transition-state theory on optB88-vdW//r²SCAN+rVV10 run on a-HfO2 with an OH site density of 6.7 sites/nm², reaction [C4H9S]* + Y(MeCp)3 → MeCp* + [C4H9S]Y(MeCp)2 (Y(MeCp)3 = tris(methylcyclopentadienyl)yttrium) at a full inhibitor layer of butanethiol (bound by BuSH + OH* → C4H9S* + H2O; 3.3 per nm²), less one molecule per cell,, at a gas pressure of 10 Pa, in a 1.19 nm² simulation cell (remark: not checked against measurements; from a constrained structure, not a true saddle; one patch of a glass that a learned potential made; the constraint may raise the top; the products lie above the transition state; the separated products may be too high; with estimated vibrations) finished: log₁₀ of the net reaction rate per surface site (s⁻¹) at 150 °C, side reactions ignored = -20.2, log₁₀ of the net reaction rate per surface site (s⁻¹) at 250 °C, side reactions ignored = -12.6, log₁₀ of the net reaction rate per surface site (s⁻¹) at 350 °C, side reactions ignored = -9.4
transition-state theory on r²SCAN+rVV10 run on α-cristobalite SiO2(101) with 4.9 single silanols per nm², reaction O-H* + Ru(tmm)(CO)3 → O-Ru(CO)3(tmm·H)* (Ru(tmm)(CO)3 = tricarbonyl(trimethylenemethane)ruthenium) at a full inhibitor layer of (dimethylamino)trimethylsilane (bound by SiMe3(NMe2) + H* → SiC3H9* + C2H7N; 2.5 per nm²), less one molecule per cell,, 1.63 nm² cell, gas at 10 Pa (remark: not checked against measurements; the product can fall back, so it assumes a further step that takes 1 s; with estimated vibrations) finished: log₁₀ of the net reaction rate per surface site (s⁻¹) at 150 °C, side reactions ignored = -7.4, log₁₀ of the net reaction rate per surface site (s⁻¹) at 250 °C, side reactions ignored = -8.4, log₁₀ of the net reaction rate per surface site (s⁻¹) at 350 °C, side reactions ignored = -9.3
transition-state theory on optB88-vdW//r²SCAN+rVV10 run on pristine W(110), reaction MoCp2H2 → MoH(C5H5)2* + H* (MoCp2H2 = bis(cyclopentadienyl)dihydridomolybdenum) at a full inhibitor layer of aniline (bound by aniline → C6H6N* + ½ H2; 2.7 per nm²), less one molecule per cell,, at a gas pressure of 10 Pa, in a 1.48 nm² simulation cell (remark: not checked against measurements; assumes that the H is carried off; from a constrained structure, not a true saddle; other bonds change too; with estimated vibrations) finished: log₁₀ of the net reaction rate per surface site (s⁻¹) at 150 °C, side reactions ignored = 4.2, log₁₀ of the net reaction rate per surface site (s⁻¹) at 250 °C, side reactions ignored = 4.2, log₁₀ of the net reaction rate per surface site (s⁻¹) at 350 °C, side reactions ignored = 4.1
transition-state theory on rev-vdW-DF2//r²SCAN+rVV10 run on pristine TiN(100), reaction AlHMe2 → C2H6Al* + H* (by C-H scission, on the surface's metal atoms; AlHMe2 = hydridodimethylaluminium) at a full inhibitor layer of aniline (bound by aniline → C6H6N* + ½ H2; 4.5 per nm²), at a gas pressure of 10 Pa, in a 1.78 nm² simulation cell (remark: not checked against measurements; an unconfirmed saddle; assumes that the H is carried off; other bonds change too; with estimated vibrations) finished: log₁₀ of the net reaction rate per surface site (s⁻¹) at 150 °C, side reactions ignored = -26.2, log₁₀ of the net reaction rate per surface site (s⁻¹) at 250 °C, side reactions ignored = -21.6, log₁₀ of the net reaction rate per surface site (s⁻¹) at 350 °C, side reactions ignored = -18.5
transition-state theory on r²SCAN+rVV10 run on bare Cu(111), reaction Ru(chd)(CO)3 → Ru(chd)(CO)2* + CO* (Ru(chd)(CO)3 = tricarbonyl(1,3-cyclohexadiene)ruthenium) at a full inhibitor layer of pyridine (bound by pyridine → C5H4N* + ½ H2; 4.7 per nm²), less one molecule per cell,, 1.48 nm² cell, gas at 10 Pa (remark: not checked against measurements; an unconfirmed saddle; the inhibitors move aside, over an unknown barrier; the product can fall back, so it assumes a further step that takes 1 s; with estimated vibrations) finished: log₁₀ of the net reaction rate per surface site (s⁻¹) at 150 °C, side reactions ignored = -21.4, log₁₀ of the net reaction rate per surface site (s⁻¹) at 250 °C, side reactions ignored = -20.0, log₁₀ of the net reaction rate per surface site (s⁻¹) at 350 °C, side reactions ignored = -19.1
transition-state theory on HSE06-D3(BJ)//r²SCAN+rVV10 run on a-Al2O3 with an OH site density of 7.2 sites/nm², reaction [C8H18O3P]H* + MoCl5 → [C8H18O3P]MoCl4* + HCl at a full inhibitor layer of octylphosphonic acid (bound by OctPO3H2 → OctPO3H2*; 4.5 per nm²), at a gas pressure of 10 Pa, in a 1.11 nm² simulation cell (remark: not checked against measurements; a chelated product may be lower; from a constrained structure, not a true saddle; one patch of a glass that a learned potential made; the reference layer relaxed to a lower form; the slab has a lower form; with estimated vibrations) finished: log₁₀ of the net reaction rate per surface site (s⁻¹) at 250 °C, side reactions ignored = -24.7, log₁₀ of the net reaction rate per surface site (s⁻¹) at 400 °C, side reactions ignored = -19.7, log₁₀ of the net reaction rate per surface site (s⁻¹) at 550 °C, side reactions ignored = -16.5
transition-state theory on r²SCAN+rVV10 run on pristine Co(0001), reaction Ru(tmm)(CO)3 → C7H5O3Ru* + H* (by C-H scission; Ru(tmm)(CO)3 = tricarbonyl(trimethylenemethane)ruthenium) at a full inhibitor layer of butanal (bound by butanal → C4H7O* + ½ H2; 6.1 per nm²), at a gas pressure of 10 Pa, in a 1.47 nm² simulation cell (remark: not checked against measurements; a structure isn't fully relaxed; from a constrained structure, not a true saddle; the final products' energy is unknown; the inhibitors move aside, over an unknown barrier; with estimated vibrations) finished: log₁₀ of the net reaction rate per surface site (s⁻¹) at 150 °C, side reactions ignored = -57.3, log₁₀ of the net reaction rate per surface site (s⁻¹) at 250 °C, side reactions ignored = -46.7, log₁₀ of the net reaction rate per surface site (s⁻¹) at 350 °C, side reactions ignored = -39.4
transition-state theory on optB88-vdW//r²SCAN+rVV10 run on W native oxide, modeled as a-WO3 with 4.1 OH/nm², reaction O-H* + Ru(tmm)(CO)3 → O-Ru(CO)3(tmm·H)* (Ru(tmm)(CO)3 = tricarbonyl(trimethylenemethane)ruthenium) at a full inhibitor layer of 3-hexyne (bound by hexyne + H* → C6H11*; 2.7 per nm²), less one molecule per cell,, at a gas pressure of 10 Pa, in a 1.46 nm² simulation cell (remark: not checked against measurements; one patch of a glass that a learned potential made; the product can fall back, so it assumes a further step that takes 1 s; with estimated vibrations) finished: log₁₀ of the net reaction rate per surface site (s⁻¹) at 150 °C, side reactions ignored = -11.3, log₁₀ of the net reaction rate per surface site (s⁻¹) at 250 °C, side reactions ignored = -11.8, log₁₀ of the net reaction rate per surface site (s⁻¹) at 350 °C, side reactions ignored = -12.2
transition-state theory on ωB97M-V//r²SCAN+rVV10 run on Ge(100)-(2×1), with one H on each dimer atom, reaction Mo(CO)6 → Mo(CO)5* + CO, 1.28 nm² cell, gas at 10 Pa (remark: r2SCAN+rVV10 missed its lab check on sticking probabilities) finished: log₁₀ of the net reaction rate per surface site (s⁻¹) at 150 °C, side reactions ignored = -9.1, log₁₀ of the net reaction rate per surface site (s⁻¹) at 250 °C, side reactions ignored = -7.2, log₁₀ of the net reaction rate per surface site (s⁻¹) at 350 °C, side reactions ignored = -5.8, log₁₀ of the net reaction rate per surface site (s⁻¹) at 450 °C, side reactions ignored = -4.9
transition-state theory on optB88-vdW//r²SCAN+rVV10 run on a-Si3N4 (F: 4.3 nm⁻², NH: 4.3 nm⁻²), reaction N-H* + Hf(NEtMe)4 → N-Hf(NEtMe)3* + HNEtMe (Hf(NEtMe)4 = tetrakis(ethylmethylamido)hafnium), at a gas pressure of 10 Pa, in a 1.16 nm² simulation cell (remark: r2SCAN+rVV10 missed its lab check on sticking probabilities; crowded by its periodic images; its edge-sharing tetrahedra may be unusually reactive; one patch of a glass that a learned potential made; the slab has a lower form; with estimated vibrations) finished: log₁₀ of the net reaction rate per surface site (s⁻¹) at 150 °C, side reactions ignored = 4.1, log₁₀ of the net reaction rate per surface site (s⁻¹) at 250 °C, side reactions ignored = 3.8, log₁₀ of the net reaction rate per surface site (s⁻¹) at 350 °C, side reactions ignored = 2.9, log₁₀ of the net reaction rate per surface site (s⁻¹) at 450 °C, side reactions ignored = 2.0
transition-state theory on optB88-vdW//r²SCAN+rVV10 run on bare Ru(0001), reaction Ru(tmm)(CO)3 → Ru(tmm)(CO)2* + CO* (Ru(tmm)(CO)3 = tricarbonyl(trimethylenemethane)ruthenium) at a full inhibitor layer of CF3C2H4SH (bound by CF3C2H4SH → C3H4SF3* + ½ H2; 5.7 per nm²), 1.57 nm² cell, gas at 10 Pa (remark: not checked against measurements; from a constrained structure, not a true saddle; the final products' energy is unknown; the inhibitors move aside, over an unknown barrier; with estimated vibrations) finished: log₁₀ of the net reaction rate per surface site (s⁻¹) at 150 °C, side reactions ignored = -70.2, log₁₀ of the net reaction rate per surface site (s⁻¹) at 250 °C, side reactions ignored = -57.0, log₁₀ of the net reaction rate per surface site (s⁻¹) at 350 °C, side reactions ignored = -48.0
transition-state theory on r²SCAN+rVV10 run on OH-terminated disordered RuO2 layer on Ru(0001) at 3.8 OH/nm², modelling native ruthenium oxide, reaction [C4H11O3P]* + Ru(tmm)(CO)3 → [C4H11O3P]Ru(tmm)(CO)2* + CO (Ru(tmm)(CO)3 = tricarbonyl(trimethylenemethane)ruthenium) at a full inhibitor layer of butylphosphonic acid (bound by BuPO3H2 + OH* → PC4H10O3* + H2O; 3.8 per nm²), less one molecule per cell,, at a gas pressure of 10 Pa, in a 1.57 nm² simulation cell (remark: not checked against measurements; an unconfirmed saddle; its electronic state is in doubt; one patch of a glass that a learned potential made; the reference layer relaxed to a lower form; the separated products may be too high; with estimated vibrations) finished: log₁₀ of the net reaction rate per surface site (s⁻¹) at 150 °C, side reactions ignored = -15.6, log₁₀ of the net reaction rate per surface site (s⁻¹) at 250 °C, side reactions ignored = -12.9, log₁₀ of the net reaction rate per surface site (s⁻¹) at 350 °C, side reactions ignored = -11.0
transition-state theory on optB88-vdW//r²SCAN+rVV10 run on pristine Pt(111), reaction MoCl5 → MoCl4* + Cl* at a full inhibitor layer of pyridine (bound by pyridine → C5H4N* + ½ H2; 4.2 per nm²), at a gas pressure of 10 Pa, in a 1.67 nm² simulation cell (remark: not checked against measurements; a product has no bond to the surface, and might desorb; each molecule is taken to wait as the bound ion; the adsorbed precursor is ionized, so this holds only at about one per cell; the product can fall back, so it assumes a further step that takes 1 s; with estimated vibrations) finished: log₁₀ of the net reaction rate per surface site (s⁻¹) at 250 °C, side reactions ignored = -9.2, log₁₀ of the net reaction rate per surface site (s⁻¹) at 400 °C, side reactions ignored = -7.3, log₁₀ of the net reaction rate per surface site (s⁻¹) at 550 °C, side reactions ignored = -6.8
transition-state theory on r²SCAN+rVV10 run on hydroxylated monoclinic ZrO2(-111), with 4.5 bridging OH per nm², carrying the product of O-H* + MoO2(acac)2 → O-MoO2(acac)* + Hacac, reaction MoO2(acac)* + H2 → (MoO2(acac)·H2)* (with its H-H bond parted), at a gas pressure of 10 Pa, in a 1.33 nm² simulation cell (remark: not checked against measurements; a lower path may exist; its electronic state is in doubt; the product can fall back, so it assumes a further step that takes 1 s; with estimated vibrations) finished: log₁₀ of the net reaction rate per surface site (s⁻¹) at 150 °C, side reactions ignored = -17.7, log₁₀ of the net reaction rate per surface site (s⁻¹) at 250 °C, side reactions ignored = -13.8, log₁₀ of the net reaction rate per surface site (s⁻¹) at 350 °C, side reactions ignored = -12.4, log₁₀ of the net reaction rate per surface site (s⁻¹) at 450 °C, side reactions ignored = -12.2
transition-state theory on rev-vdW-DF2//r²SCAN+rVV10 run on w-CoO(0001) with a bridging OH density of 5.7 × 10¹⁴ cm⁻² (Co native oxide model), reaction MoCl5 → MoCl4* + Cl* at a full inhibitor layer of butylphosphonic acid (bound by BuPO3H2 → PC4H10O3* + H*; 2.8 per nm²), at a gas pressure of 10 Pa, in a 1.40 nm² simulation cell (remark: not checked against measurements; a product has no bond to the surface, and might desorb; from a constrained structure, not a true saddle; other bonds change too; the product can fall back, so it assumes a further step that takes 1 s; this method nearly closes the oxide's gap; with estimated vibrations) finished: log₁₀ of the net reaction rate per surface site (s⁻¹) at 250 °C, side reactions ignored = 1.2, log₁₀ of the net reaction rate per surface site (s⁻¹) at 400 °C, side reactions ignored = -0.3, log₁₀ of the net reaction rate per surface site (s⁻¹) at 550 °C, side reactions ignored = -2.7
transition-state theory on optB88-vdW//r²SCAN+rVV10 run on bare NiAl(110), reaction BuSH → SH* + C4H9* (BuSH = butanethiol), 0.92 nm² cell, gas at 10 Pa (remark: r2SCAN+rVV10 missed its lab check on sticking probabilities; the product can fall back, so it assumes a further step that takes 1 s; with estimated vibrations) finished: log₁₀ of the net reaction rate per surface site (s⁻¹) at 150 °C, side reactions ignored = -4.3, log₁₀ of the net reaction rate per surface site (s⁻¹) at 250 °C, side reactions ignored = -5.1, log₁₀ of the net reaction rate per surface site (s⁻¹) at 350 °C, side reactions ignored = -6.4, log₁₀ of the net reaction rate per surface site (s⁻¹) at 450 °C, side reactions ignored = -7.4